DFT results

AsBa2MgP (#36)
functional: r²SCAN+rVV10
remark: without LO-TO splitting
highest zone-center phonon frequency: 263 cm⁻¹

full-Heusler Ru2SiTi
functional: DFT-r2SCAN
static dielectric constant: 54